DFT results

According to v2-sregTM, MgRuTe (#216) has a density of states within about 0.2 eV of the Fermi level of 0.976 states/eV per atom and a mean Fermi velocity of 4.272 10⁵ m/s. At the r²SCAN level, La2AuZnAg2 (#8) shows a mean distance from Ag to its 3 nearest neighbours of 2.753 Å and a mean distance from Zn to its 3 nearest neighbours of 2.652 Å. At the optB88-vdW level, Ti2WIn (#123) shows a volume of 17.5 Å³ per atom. According to r²SCAN, CdMgSSe (R3m) (-0.75% biaxial strain in the (0001) plane) has a static dielectric constant of 7.8. According to HSE06, Mg3HgS4 (#65) (+3.6% [100]/[010] shear strain) has a calculated smallest direct gap of 1.140 eV, an energy relative to the unstrained cell of 3.438 meV/atom and a shear stress of 1.651 GPa. At the GGA-PBEsol level, YCd2SbO6 (#146) shows a bulk modulus of 155 GPa. At the r²SCAN level, HgCu4 (#87) (ε_[110] = -1%, uniaxial) shows a density of states within about 0.2 eV of the Fermi level of 0.273 states/eV per atom, an energy relative to the unstrained cell of 0.300 meV/atom and a uniaxial stress, positive in tension of -0.525 GPa. At the r²SCAN level, Ge4SSeTe2 (R3m) (-1.5% biaxial strain in the (0001) plane, other dimensions held) shows an energy relative to the unstrained cell of 4.497 meV/atom and a mean in-plane stress, positive in tension of -1.979 GPa.